r²SCAN+rVV10 gives the band of the Hf-N stretch of NH2 bonded to Hf (mixed with the rock of NH2 bonded to Hf; one mode per cell) at the reacting site after the step O-HfI3* + NH3 → O-HfI2(NH2)* + HI (earlier: HfI4 binds at O-H and loses I as HI) on α-cristobalite SiO2(101) with 4.9 single silanols per nm² (1.6 nm² cell) (remark: such values missed their lab check in r2SCAN+rVV10; the product may have lower forms) a harmonic wavenumber of 597 cm⁻¹ and a harmonic frequency ω of the deuterated analog (D for H) of 536 cm⁻¹.
PBEsol on HSE06 geometries predicts that the C-Y pair (C<sub>O</sub>–Y<sub>Zr</sub>) in monoclinic zirconium(IV) oxide (charge +2, spin 1/2, on the O site with 3 Zr at a mean 2.09 Å, about C1 symmetry, nucleus: Zr with 6 O at 2.04 to 2.32 Å and 1 C at 2.54 Å, 2.54 Å from the atom with the most spin) (remark: the sign means little, as η is near 1) has an e²qQ/h (⁹¹Zr) of 38.8 MHz.
DFT-r2SCAN gives Re replacing Al (Re<sub>Al</sub>) in ordered In<sub>0.25</sub>Al<sub>0.75</sub>As in P-43m (chemically ordered alloy) a minimum Re–As interatomic distance in charge state -1 of 2.43 angstrom and a displacement of Re from the lattice site in charge state -1 of 0.06 angstrom.
DFT-r2SCAN gives interstitial Cr in a-SiN:H with 20 at.% H (in the 0 charge state, mean over the most stable site of each cell) (remark: the glass is a bond-switching model; the guest binds to a flaw of the glass in some cells) a net atomic charge of Cr from Bader analysis of 1.26 e and a spin moment of the whole cell (N↑ − N↓) of 4 Bohr magnetons.
HSE06 on r²SCAN geometries gives an O atom (bonded to 2 In and 2 Zn at 2.07 to 2.40 Å) in amorphous In-Zn oxide (In:Zn = 1:5) (defect-free, quenched sample 5) (remark: such values missed their lab check; a learned potential made the glass) an electric quadrupole coupling constant C_Q of the O-17 nucleus of 4.44 MHz.
DFT-r2SCAN predicts that Rh on Hf's site at the I2 stacking fault on (0001) in Hf (hafnium metal) in P6<sub>3</sub>/mmc (remark: this method missed its lab check; a lower structure may be missing) has a Δγ per 1% of sites (dilute random solution estimate) of -10.5 mJ/m².
r²SCAN+rVV10 predicts that 1T-SnS<sub>2</sub> monolayer, free-standing, with one top-side S point vacancy and one Cd atom (at the saddle point for penetration through the sheet) has a z − z<sub>mid</sub>, with z<sub>mid</sub> the mid-plane of the sheet of -2.47 angstrom, a net atomic charge of Cd from Bader analysis of 0.86 e, a Hirshfeld spin moment of Cd of 0.00 Bohr magnetons, a spin moment of the whole cell (N↑ − N↓) of 0.0 Bohr magnetons, a shortest Cd–S interatomic distance of 2.36 angstrom and a sheet distortion energy (E<sub>dist</sub>) of 3.48 eV.
r²SCAN+rVV10 gives the band of the rock of NH2 bonded to Mo and N (mixed with the twist of NH2 bonded to Mo and N; bend of NH bonded to two Mo and N; one mode per cell) at the reacting site after the step N2H4 → NHNH2* + H* (N2H4 dissociates at a bond to H) on θ_O = 0.5 ML on Mo(110), threefold hollow sites, (2×1) (lateral cell size 1.1 nm²) (remark: the product may have lower forms) a fraction of the band's vibrational character from the assigned motion of 58 %.
optB88-vdW on rev-vdW-DF2 geometries gives an ordered monolayer of the phosphonic acid C18H39O3P (R-PO(OH)2 → RPO3H* + ½ H2, R = octadecyl) on bare Ni(111) (3.85 molecules per nm², 1 per cell) (remark: not checked against measurements) a reaction energy per molecule relative to the uncoated surface and gas-phase molecules (negative = favorable) of -3.57 eV.
ωB97M-V//ωB97X-D3(BJ) gives the gas-phase dissociation MnCp(CO)(OH2) → MnCp(CO) + H2O (remark: not checked against measurements; a ground state's spin is unsure) a bond dissociation energy at 0 K of 0.30 eV.
DFT-r2SCAN gives Al on Ge's site next to P on Ge's site in alpha-quartz GeO2 in P3121 (in its lowest form at each charge) (remark: the supercell may bias an open shell's anisotropy; not checked against measurements) a lowest principal value of the force dipole tensor at defect charge q = +1, Fermi level at the top of the valence band (positive when it dilates the crystal) of -3.0 eV, a median eigenvalue of P<sub>ij</sub> for q = +1 and E<sub>F</sub> = E<sub>v</sub> (positive = lattice expansion) of -2.3 eV and a maximum principal elastic dipole, charge +1, E<sub>F</sub> − E<sub>VBM</sub> = 0 (positive for expansion) of 0.5 eV.
ωB97M-V/C-PCM//B3LYP-D4 predicts that the splitting of the Si–Cl bond in Si(SiH<sub>3</sub>)<sub>3</sub>–Cl (a cluster mimicking Si after halogen-based etching) on reaction with HF under aqueous conditions (associative attack at 1 molar etchant, with 2 more water molecules included explicitly) (remark: this method missed its lab check) has a free energy of the pre-reaction complex with respect to the isolated reactants at 25 °C of 35.1 kJ mol⁻¹, a relative Gibbs energy of TS1 (Si-F bond forming and H transfer, 25 °C, separated reactants taken as zero) of 43.7 kJ mol⁻¹, a ΔG(INT) vs. separated reactants (adduct, 25 °C) of 40.7 kJ mol⁻¹, a ΔG(TS2, Si–Cl cleavage + H transfer) vs. separated reactants at 25 °C of 75.8 kJ mol⁻¹ and a G(product complex) − G(separated reactants) at 25 °C of 22.3 kJ mol⁻¹.
RPBE ΔSCF on r²SCAN+rVV10 geometries predicts that a surface Al atom (bonded to 9 Al, and to Ru of the adsorbate; 0.1 Å above the adsorbate-free surface's top heavy atom) beside the adsorbed product of the step RuCp2 → Ru(C5H5)* + C5H5* on adsorbate-free Al (111) facet (surface coverage 0.91 nm⁻²) (remark: its lab check passed, but had no case like this; the product may have lower forms) has an Al 2p3/2 core-level binding energy relative to E<sub>F</sub> (calibrated against one experimental peak) of 72.76 eV and an Al 2p3/2 CLS relative to the substrate component of 0.12 eV.
DFT-r2SCAN gives SiGe (F-43m) with Mn on 6.25% of the Ge sites (1.5×10²¹ cm⁻³) (ordered alloy, periodic array of neutral dopants, at the undoped r2SCAN lattice, site symmetry -43m) (remark: not checked against measurements) an average bond length around Mn of 2.414 angstrom, a Mn off-center displacement of 0.00 angstrom, a total magnetic moment per dopant of 3 Bohr magnetons and an average distance from the original host atom to its nearest neighbors before substitution of 2.402 angstrom.
DFT-r2SCAN predicts that an O atom (bonded to 1 In and 2 Ga; 2.54 Å from the defect) at interstitial H (charge -1; as H on metal; nearest metals Ga at 1.6 Å, Ga at 2.2 Å, Ga at 2.6 Å, In at 2.8 Å and Ga at 3.1 Å) in amorphous In-Ga oxide (In:Ga = 1:2) (remark: such values missed their lab check; a learned potential made the glass; usually not the lowest form at this charge) has an electric quadrupole coupling constant C_Q of the O-17 nucleus of 5.54 MHz and a η<sub>Q</sub> of 0.19.
r²SCAN with HSE06 band edges predicts that Ni replacing Si (Ni<sub>Si</sub>) in Si<sub>2</sub>CN<sub>4</sub> (silicon carbodiimide nitride) in Aea2 (remark: a further charge may be stable; this method missed its lab check) has a highest thermodynamically stable charge state of 1 e and a minimum stable charge q<sub>min</sub> of -2 e.
r²SCAN+rVV10 gives a Cl atom (bonded to Ti; Cl-Ti 2.23 Å) of intact adsorbed TiCl4 on bare amorphous Al2O3 (coverage 0.90 per nm²) (remark: one small patch, and a learned potential made the glass; at best metastable, as a reacted form is lower) a height above the topmost non-hydrogen atom of the adsorbate-free surface of 3.6 angstrom.
ωB97M-V//ωB97X-D3(BJ) gives the gas-phase dissociative ionization e⁻ + InH2(NMe2) → InH2 + NMe2⁺ (rearranged) + 2 e⁻ (remark: not checked against measurements) a thermodynamic threshold energy at 0 K of 8.45 eV.
G0W0@ωB97X-D3(BJ)//ωB97X-D3(BJ) predicts that gaseous IrH2F2 (name: difluorodihydridoiridium) (remark: not checked against measurements) has an E<sub>B</sub> of occupied level 1 (numbered from the HOMO, degenerate levels grouped) of 9.9 eV, an E<sub>B</sub> of occupied level 2 (numbered from the HOMO, degenerate levels grouped) of 10.3 eV, an E<sub>B</sub> of occupied level 3 (numbered from the HOMO, degenerate levels grouped) of 10.8 eV, an E<sub>B</sub> of occupied level 4 (numbered from the HOMO, degenerate levels grouped) of 11.4 eV, an E<sub>B</sub> of occupied level 5 (numbered from the HOMO, degenerate levels grouped) of 11.9 eV and an E<sub>B</sub> of occupied level 6 (numbered from the HOMO, degenerate levels grouped) of 13.6 eV.
PBE0-D3(BJ)/SMD//B3LYP-D4 gives the Zr-O bond cleavage of the Zr silicate cluster model Zr(OSiH<sub>3</sub>)<sub>2</sub>(OH)-OSiH<sub>3</sub> by acid hydrolysis with H<sub>3</sub>O⁺ in water (3 additional explicit water molecules, 1 M etchant, hydrolysis) (remark: this method missed its lab check; includes the metal's uptake of water; the metal may hold too few waters; forms with a further bridge, which can be much lower, were left out) a free energy of the pre-reaction complex with respect to the isolated reactants at 25 °C of -37.1 kJ mol⁻¹, a relative Gibbs free energy of the Zr–O cleavage TS at 25 °C (separated reactants = 0) of 16.6 kJ mol⁻¹ and a G(product complex) − G(separated reactants) at 25 °C of -5.1 kJ mol⁻¹.
HSE06 on r²SCAN+rVV10 geometries gives polar orthorhombic (Pca21) ZrO<sub>2</sub> with Er on 6.25% of the cation sites and compensating vacancies on 1.56% of the O sites ((001) film, +2% biaxial strain, Zr<sub>30</sub>Er<sub>2</sub>O<sub>63</sub> SQS cell, homogeneous polarization switching via the tetragonal phase) (remark: not checked against measurements; the tetragonal structure is no minimum here, so the path may pass by others) a ferroelectric switching barrier of 34.2 meV per formula unit.
DFT-r2SCAN predicts that a regular Si–Si bond near the relaxed Si<sub>0.25</sub>Ge<sub>0.75</sub>(001)/SiO<sub>2</sub> interface (1.3 Å into the Si0.25Ge0.75 from interface 2, at a site bonded to 1 Ge + 2 O + 1 Si) (remark: one site in one model; shallow levels aren't counted) has a lowest-energy charge state over the entire Si<sub>0.25</sub>Ge<sub>0.75</sub> bandgap of 0.00 e.
DFT-HSE06 gives the C-Si pair (C<sub>B</sub>–Si<sub>B</sub>) in c-boron nitride (charge +1, spin 1/2, about Cs symmetry, nucleus: B with 4 N at 1.54 to 1.57 Å, 2.32 Å from the atom with the most spin) (remark: this charge is never the stable one) a ¹¹B quadrupolar coupling constant C<sub>Q</sub> of 0.32 MHz, a quadrupolar asymmetry parameter η<sub>Q</sub> of 0.67, a site spin magnetisation (Voronoi-cell integration) of 0.019 electrons, a local s-channel spin population (PAW-sphere projection) of 0.003 electrons and a net p-electron spin within the atom's projector augmented-wave sphere of 0.006 electrons.
DFT-r2SCAN predicts that the C-Sn pair (C<sub>As</sub>–Sn<sub>Ga</sub>) in zinc-blende gallium monoarsenide in F-43m (charge 0, C3v symmetry, local vibrational mode: the 2nd highest of 2, mainly a stretch of Sn-C) has a ¹²C→¹³C isotope shift of the harmonic frequency for the defect's C atom of -20.3 cm⁻¹.
ωB97M-V//r²SCAN+rVV10 predicts that the reaction Zr* + F* + SiI4(g) → ZrI* + SiFI3(g) at a top Zr atom (originally bonded to 6 F) on amorphous ZrF<sub>4</sub> model (lateral cell area of 1.39 nm²) (remark: not checked against measurements; one site of one small amorphous model) has a reaction energy of the ligand uptake step of -0.13 eV.
r²SCAN+rVV10 gives Sn_4 on TiN(111):O, with O in all sites of the next N layer (no chemical reaction with the support) (remark: this method missed its lab check; an idealized termination) an energy change on going from the flat-lying to the heaped or upright form of 1.29 eV.
r²SCAN molecular dynamics predicts that the recoil ejection of F from the surface of m-HfO<sub>2</sub>(001), bare and reconstructed, then with O replaced by 2 F at 0.9 per nm² (fluorine at the very top of the slab, attached through 2 F–Hf bonds, recoiling perpendicularly outward, 0 K, 1.06 nm² cell) (remark: not checked against measurements; the fragment may still share charge with the slab where its flight was stopped) has an estimated outward translational energy of the desorbed F atom after a recoil of 8.717 eV of 0.40 eV.
LC-ωPBE-D3(BJ)/SMD//B3LYP-D4 gives the cleavage of the Ge–Si bond by aqueous NH<sub>2</sub>O⁻ in the Ge(SiH<sub>3</sub>)<sub>2</sub>(OH)-SiH<sub>3</sub> cluster model of SiGe (associative attack at 1 molar etchant, with 3 more water molecules included explicitly) (remark: this method missed its lab check; no saddle was found, so a constrained structure stands in for it) a ΔG‡(TS2) with respect to the separated reactants for Ge–Si bond scission at 25 °C of 103.7 kJ mol⁻¹.
DFT-r2SCAN predicts that an O atom (bonded to 1 Ga and 3 Zn; 3.74 Å from the defect) at interstitial H (charge -1; as a hydroxyl; nearest metals Zn at 2.4 Å, Zn at 2.5 Å, Ga at 2.6 Å, Ga at 2.7 Å and Zn at 2.7 Å) in a-Ga-Zn-O (cation ratio Ga:Zn = 1:1) (remark: not checked against measurements; a learned potential made the glass; metals trap two of the electrons; includes a lasting rearrangement of the glass; without the cell's charged background, about 0.2 eV higher per unit of positive charge; with the core hole its sign may differ) has an initial-state O 1s core-level binding energy shift relative to the O average in the defect-free film of 0.30 eV and an O 1s binding energy shift without final-state effects, relative to the same atom in the absence of the defect of 0.39 eV.
ωB97M-V/SMD//B3LYP-D4 predicts that the aqueous cleavage of the Si-H bond of Si(SiH3)3-H (a cluster model of silicon) by water (2 further explicit waters, in pure water, direct path with no adduct) (remark: this method missed its lab check) has an E<sub>elec</sub>(RC) rel. to isolated reactants of -20.2 kJ mol⁻¹, an electronic energy of the transition state relative to the separated reactants, Si-O forms, Si-H breaks and 3 H transfers of 113.8 kJ mol⁻¹ and a product complex (PC) electronic energy relative to infinitely separated reactants of -42.1 kJ mol⁻¹.
HSE06 on r²SCAN+rVV10 geometries gives polar orthorhombic (Pca21) Hf0.25Zr0.75O2 with Ti on 3.12% of the cation sites (stress-free, one quasi-random Zr24Hf7TiO64 cell, uniform polarization reversal with the polar and spacer layers swapping roles) (remark: not checked against measurements; may be too low, as this method's own top may lie elsewhere; another path to the same state is lower) a ferroelectric switching barrier of 40.6 meV per formula unit.
CCSD(T)//ωB97X-D3(BJ) predicts that gaseous TiCl2(OMe)2 (name: dichlorodimethoxotitanium) (remark: not checked against measurements; a large triples correction) has an anion VDE of 2.14 eV.